Computed values

* rock-salt europium(II) selenide: PBE0 highest phonon frequency as q → 0 including the nonanalytic term 176 cm-1, LO(Γ) frequency 176 cm-1 [experimental value: zone-centre LO phonon 176 cm⁻¹ (cubic, 4.2 K, Raman scattering)]
* RuO2 in P42/mnm: LAK (remark: the same as without the splitting, since it is a metal in LAK) highest phonon frequency as q → 0 including the nonanalytic term 695 cm-1
* wolframite-type magnesium tungsten oxide in P2/c, #13: GGA-PBEsol highest phonon frequency as q → 0 including the nonanalytic term 904 cm-1
* orthorhombic terbium manganite: r2SCAN+U (remark: with HSE06's ε∞) highest phonon frequency as q → 0 including the nonanalytic term 703 cm-1
* Si (silicon): GGA-PBEsol highest phonon frequency as q → 0 including the nonanalytic term 509 cm-1 [experimental value: zone-centre LO phonon 63 meV, or 508 cm⁻¹ (300 K)]
* BaFe12O19 (barium ferrite) in P63/mmc, #194: r2SCAN+D3 (remark: D3 may have made this false; with HSE06's ε∞) highest phonon frequency as q → 0 including the nonanalytic term 729 cm-1
* hexagonal close-packed zinc: MS2 (remark: the same as without the splitting, since it has no polar mode) highest phonon frequency as q → 0 including the nonanalytic term 145 cm-1
* kyawthuite (BiSbO4) in C2/c: HSEsol highest phonon frequency as q → 0 including the nonanalytic term 813 cm-1